Task: estimate the DFT-r2SCAN result for an O atom (neighbours Ga at 1.85 Å (which has 4 O), Ga at 1.89 Å (5 O), Zn at 1.97 Å (4 O); H at 2.25 Å; 2.25 Å from the defect) at interstitial H (charge 0; as H on metal; nearest metals Zn at 1.8 Å, Zn at 2.3 Å, Zn at 2.4 Å, Ga at 2.7 Å and Ga at 2.8 Å) in a-Ga-Zn-O (cation ratio Ga:Zn = 1:2) (remark: a learned potential made the glass; the structure isn't a minimum in HSE06; this form is never the stable one in HSE06).
Answer: contact hyperfine parameter for O-17 -32.9 MHz, smallest-magnitude principal value of the ¹⁷O hyperfine tensor -17.6 MHz, ¹⁷O hyperfine tensor eigenvalue of second-largest magnitude -17.9 MHz and largest-magnitude principal component of the oxygen-17 hyperfine interaction -63.1 MHz

Q: What does DFT-r2SCAN give for an O atom (neighbours Ga at 1.83 Å (which has 3 O), Ga at 1.87 Å (4 O), Zn at 1.94 Å (4 O); 2.93 Å from the defect) at an O vacancy (charge +1; the missing O was bonded to 2 In and 1 Ga; nearest metals Ga at 1.8 Å, In at 2.3 Å, In at 2.4 Å, Ga at 3.2 Å and In at 3.4 Å) in InGaZnO4 in a low-density amorphous state at 5.24 g/cm³ (remark: not checked against measurements; a learned potential made the glass; this form is never the stable one in HSE06)?
A: The contact hyperfine parameter for O-17 is -60.8 MHz, the smallest-magnitude principal value of the ¹⁷O hyperfine tensor is -47.8 MHz, the ¹⁷O hyperfine tensor eigenvalue of second-largest magnitude is -48.0 MHz and the largest-magnitude principal component of the oxygen-17 hyperfine interaction is -86.5 MHz.

Q: What does HSE06 on r2SCAN geometries give for an O atom (neighbours Ga at 1.89 Å (which has 4 O), In at 2.19 Å (4 O), In at 2.20 Å (6 O), In at 2.57 Å (5 O); 3.39 Å from the defect) at an O vacancy (charge +1; the missing O was bonded to 1 In, 1 Ga and 2 Zn; nearest metals Ga at 1.8 Å, In at 2.0 Å, Zn at 2.6 Å, Zn at 2.8 Å and Zn at 2.9 Å) in amorphous 3:1:2 indium-gallium-zinc oxide (remark: not checked against measurements; a learned potential made the glass; the structure isn't a minimum in HSE06; this form is never the stable one in HSE06)?
A: The contact hyperfine parameter for O-17 is -47.3 MHz, the smallest-magnitude principal value of the ¹⁷O hyperfine tensor is -35.2 MHz, the ¹⁷O hyperfine tensor eigenvalue of second-largest magnitude is -35.4 MHz and the largest-magnitude principal component of the oxygen-17 hyperfine interaction is -71.2 MHz.

Task: estimate the LAK on r2SCAN geometries result for an O atom (neighbours Ga at 1.86 Å (which has 3 O), Ga at 1.87 Å (4 O), Zn at 2.05 Å (4 O); 2.74 Å from the defect) at an O vacancy (charge +1; the missing O was bonded to 3 Ga; nearest metals Ga at 1.5 Å, Ga at 1.9 Å, Ga at 2.2 Å, Ga at 3.2 Å and Ga at 3.6 Å) in amorphous Ga-Zn oxide (Ga:Zn = 5:1) (remark: not checked against measurements; a learned potential made the glass; this form is never the stable one in HSE06).
Answer: contact hyperfine parameter for O-17 -70.0 MHz, smallest-magnitude principal value of the ¹⁷O hyperfine tensor -54.0 MHz, ¹⁷O hyperfine tensor eigenvalue of second-largest magnitude -55.0 MHz and largest-magnitude principal component of the oxygen-17 hyperfine interaction -102 MHz

Q: What does HSE06 on r2SCAN geometries give for an O atom (neighbours Ga at 1.87 Å (which has 4 O), In at 2.10 Å (4 O), In at 2.25 Å (6 O); 3.1 Å from the defect) at an O vacancy holding one H (charge 0; as H on metal; the missing O was bonded to 2 In, 1 Ga and 1 Zn; nearest metals In at 1.9 Å, In at 2.0 Å, In at 2.6 Å, In at 2.8 Å and Ga at 3.4 Å) in amorphous 2:3:1 indium-gallium-zinc oxide (remark: not checked against measurements; a learned potential made the glass; this form is never the stable one in HSE06)?
A: The contact hyperfine parameter for O-17 is -75.0 MHz, the smallest-magnitude principal value of the ¹⁷O hyperfine tensor is -58.0 MHz, the ¹⁷O hyperfine tensor eigenvalue of second-largest magnitude is -58.0 MHz and the largest-magnitude principal component of the oxygen-17 hyperfine interaction is -107 MHz.

Q: What does DFT-r2SCAN give for an O atom (neighbours Zn at 1.89 Å (which has 3 O), Zn at 1.98 Å (4 O), In at 2.11 Å (6 O); 3.25 Å from the defect) at an O vacancy (charge +1; the missing O was bonded to 1 In and 3 Zn; nearest metals In at 1.7 Å, Zn at 2.2 Å, Zn at 2.4 Å, Zn at 2.9 Å and Zn at 3.3 Å) in a-In-Zn-O (cation ratio In:Zn = 1:1) (remark: not checked against measurements; a learned potential made the glass; it may ionize in a larger cell; this form is never the stable one in HSE06)?
A: The contact hyperfine parameter for O-17 is -38.8 MHz, the smallest-magnitude principal value of the ¹⁷O hyperfine tensor is -28.3 MHz, the ¹⁷O hyperfine tensor eigenvalue of second-largest magnitude is -28.5 MHz and the largest-magnitude principal component of the oxygen-17 hyperfine interaction is -59.6 MHz.

Q: What does LAK on r2SCAN geometries give for an O atom (neighbours Zn at 1.95 Å (which has 4 O), In at 2.04 Å (4 O), In at 2.11 Å (6 O); 3.3 Å from the defect) at an O vacancy (charge +1; the missing O was bonded to 2 In and 1 Ga; nearest metals Ga at 1.8 Å, In at 2.0 Å, In at 2.9 Å, In at 3.3 Å and Zn at 3.3 Å) in amorphous In-Ga-Zn oxide (In:Ga:Zn = 3:1:1) (remark: not checked against measurements; a learned potential made the glass; this form is never the stable one in HSE06)?
A: The contact hyperfine parameter for O-17 is -36.7 MHz, the smallest-magnitude principal value of the ¹⁷O hyperfine tensor is -28.5 MHz, the ¹⁷O hyperfine tensor eigenvalue of second-largest magnitude is -28.9 MHz and the largest-magnitude principal component of the oxygen-17 hyperfine interaction is -52.8 MHz.

Q: What does HSE06 on r2SCAN geometries give for an O atom (neighbours Ga at 1.82 Å (which has 4 O), Ga at 1.88 Å (4 O), In at 2.15 Å (4 O); 2.87 Å from the defect) at an O vacancy (charge +1; the missing O was bonded to 1 In and 3 Ga; nearest metals In at 2.0 Å, Ga at 2.1 Å, Ga at 2.2 Å, Ga at 2.4 Å and Ga at 3.1 Å) in amorphous In-Ga oxide (In:Ga = 1:2) (remark: not checked against measurements; a learned potential made the glass; this form is never the stable one in HSE06)?
A: The contact hyperfine parameter for O-17 is -118 MHz, the smallest-magnitude principal value of the ¹⁷O hyperfine tensor is -105 MHz, the ¹⁷O hyperfine tensor eigenvalue of second-largest magnitude is -106 MHz and the largest-magnitude principal component of the oxygen-17 hyperfine interaction is -142 MHz.

Task: estimate the HSE06 on r2SCAN geometries result for an O atom (neighbours Zn at 1.99 Å (which has 4 O), Zn at 2.06 Å (4 O), In at 2.10 Å (5 O), In at 2.12 Å (4 O); 2.98 Å from the defect) at an O vacancy holding one H (charge 0; as H on metal; the missing O was bonded to 1 In and 3 Zn; nearest metals Zn at 1.7 Å, In at 1.9 Å, Zn at 2.1 Å, Zn at 2.6 Å and Zn at 3.5 Å) in amorphous 1:1:2 indium-gallium-zinc oxide (remark: not checked against measurements; a learned potential made the glass; it may ionize in a larger cell; this form is never the stable one in HSE06).
Answer: contact hyperfine parameter for O-17 -55.3 MHz, smallest-magnitude principal value of the ¹⁷O hyperfine tensor -46.5 MHz, ¹⁷O hyperfine tensor eigenvalue of second-largest magnitude -46.6 MHz and largest-magnitude principal component of the oxygen-17 hyperfine interaction -72.8 MHz

Task: estimate the LAK on r2SCAN geometries result for an O atom (neighbours Ga at 1.86 Å (which has 5 O), Ga at 1.89 Å (3 O), Ga at 1.93 Å (5 O); 3.71 Å from the defect) at an O vacancy holding two H (charge +1; as one H on metal and a hydroxyl; the missing O was bonded to 3 Ga; nearest metals Ga at 2.0 Å, Ga at 2.2 Å, Ga at 2.6 Å, Ga at 2.7 Å and Ga at 2.9 Å) in non-crystalline Ga2O3 (remark: not checked against measurements; a learned potential made the glass; this form is never the stable one in HSE06).
Answer: contact hyperfine parameter for O-17 -76.9 MHz, smallest-magnitude principal value of the ¹⁷O hyperfine tensor -66.9 MHz, ¹⁷O hyperfine tensor eigenvalue of second-largest magnitude -67.2 MHz and largest-magnitude principal component of the oxygen-17 hyperfine interaction -96.7 MHz

Q: What does LAK on r2SCAN geometries give for an O atom (neighbours Ga at 1.88 Å (which has 4 O), Ga at 1.92 Å (5 O), Zn at 2.21 Å (5 O), In at 2.31 Å (5 O); 2.72 Å from the defect) at an O vacancy holding two H (charge +1; as H2; the missing O was bonded to 2 In, 1 Ga and 1 Zn; nearest metals Zn at 2.3 Å, In at 2.3 Å, In at 2.5 Å, Ga at 2.5 Å and In at 3.3 Å) in amorphous In-Ga-Zn oxide (In:Ga:Zn = 1:2:1) (remark: not checked against measurements; a learned potential made the glass; this form is never the stable one in HSE06)?
A: The contact hyperfine parameter for O-17 is -63.8 MHz, the smallest-magnitude principal value of the ¹⁷O hyperfine tensor is -54.8 MHz, the ¹⁷O hyperfine tensor eigenvalue of second-largest magnitude is -55.2 MHz and the largest-magnitude principal component of the oxygen-17 hyperfine interaction is -81.4 MHz.

Q: What does HSE06 on r2SCAN geometries give for an O atom (neighbours Zn at 1.97 Å (which has 3 O), In at 2.12 Å (5 O), Zn at 2.14 Å (5 O), Zn at 2.14 Å (4 O); 2.59 Å from the defect) at interstitial H (charge 0; as H on metal; nearest metals Zn at 1.7 Å, Zn at 1.7 Å, In at 3.0 Å, Ga at 3.3 Å and Zn at 3.7 Å) in amorphous 5:1:6 indium-gallium-zinc oxide (remark: a learned potential made the glass; the structure isn't a minimum in HSE06; this form is never the stable one in HSE06)?
A: The contact hyperfine parameter for O-17 is -33.4 MHz, the smallest-magnitude principal value of the ¹⁷O hyperfine tensor is -5.2 MHz, the ¹⁷O hyperfine tensor eigenvalue of second-largest magnitude is -5.8 MHz and the largest-magnitude principal component of the oxygen-17 hyperfine interaction is -89.3 MHz.

Task: estimate the DFT-r2SCAN result for an O atom (neighbours Ga at 1.90 Å (which has 4 O), Ga at 1.91 Å (3 O), Zn at 2.04 Å (4 O), Zn at 2.30 Å (5 O); 2.41 Å from the defect) at an O vacancy (charge +1; the missing O was bonded to 2 Ga and 1 Zn; nearest metals Ga at 1.6 Å, Zn at 2.6 Å, Ga at 2.7 Å, Ga at 3.1 Å and Zn at 3.2 Å) in a-Ga-Zn-O (cation ratio Ga:Zn = 1:1) (remark: not checked against measurements; a learned potential made the glass; this form is never the stable one in HSE06).
Answer: contact hyperfine parameter for O-17 -98.0 MHz, smallest-magnitude principal value of the ¹⁷O hyperfine tensor -88.0 MHz, ¹⁷O hyperfine tensor eigenvalue of second-largest magnitude -88.0 MHz and largest-magnitude principal component of the oxygen-17 hyperfine interaction -119 MHz

Q: What does DFT-r2SCAN give for an O atom (neighbours Zn at 2.03 Å (which has 4 O), In at 2.18 Å (5 O), In at 2.19 Å (5 O), In at 2.21 Å (5 O); 2.37 Å from the defect) at an O vacancy holding two H (charge +1; as two H on metals; the missing O was bonded to 3 In and 1 Zn; nearest metals In at 2.0 Å, Zn at 2.1 Å, In at 2.3 Å, In at 2.5 Å and Zn at 3.6 Å) in amorphous 2:1:2 indium-gallium-zinc oxide (remark: a learned potential made the glass; the structure isn't a minimum in HSE06; this form is never the stable one in HSE06)?
A: The contact hyperfine parameter for O-17 is -24.8 MHz, the smallest-magnitude principal value of the ¹⁷O hyperfine tensor is -10.2 MHz, the ¹⁷O hyperfine tensor eigenvalue of second-largest magnitude is -10.3 MHz and the largest-magnitude principal component of the oxygen-17 hyperfine interaction is -53.9 MHz.

Task: estimate the LAK on r2SCAN geometries result for an O atom (neighbours Zn at 1.94 Å (which has 4 O), Ga at 1.94 Å (5 O), Zn at 1.95 Å (3 O), Zn at 2.04 Å (5 O); 4.56 Å from the defect) at an O vacancy holding one H (charge 0; as H on metal; the missing O was bonded to 1 Ga and 2 Zn; nearest metals Ga at 1.6 Å, Zn at 2.1 Å, Zn at 2.9 Å, Zn at 3.1 Å and Zn at 3.5 Å) in a-Ga-Zn-O (cation ratio Ga:Zn = 1:5) (remark: not checked against measurements; a learned potential made the glass; this form is never the stable one in HSE06).
Answer: contact hyperfine parameter for O-17 -26.8 MHz, smallest-magnitude principal value of the ¹⁷O hyperfine tensor -18.7 MHz, ¹⁷O hyperfine tensor eigenvalue of second-largest magnitude -18.8 MHz and largest-magnitude principal component of the oxygen-17 hyperfine interaction -43.0 MHz

Task: estimate the DFT-r2SCAN result for an O atom (neighbours Zn at 1.99 Å (which has 4 O), Zn at 1.99 Å (4 O), Zn at 1.99 Å (4 O), In at 2.28 Å (6 O); H at 2.17 Å; 2.17 Å from the defect) at interstitial H (charge 0; as H on metal; nearest metals Zn at 1.7 Å, In at 2.0 Å, Zn at 2.3 Å, In at 2.8 Å and In at 2.9 Å) in a-In-Zn-O (cation ratio In:Zn = 1:2) (remark: a learned potential made the glass; the structure isn't a minimum in HSE06; this form is never the stable one in HSE06).
Answer: contact hyperfine parameter for O-17 -39.0 MHz, smallest-magnitude principal value of the ¹⁷O hyperfine tensor -11.0 MHz, ¹⁷O hyperfine tensor eigenvalue of second-largest magnitude -12.0 MHz and largest-magnitude principal component of the oxygen-17 hyperfine interaction -93.0 MHz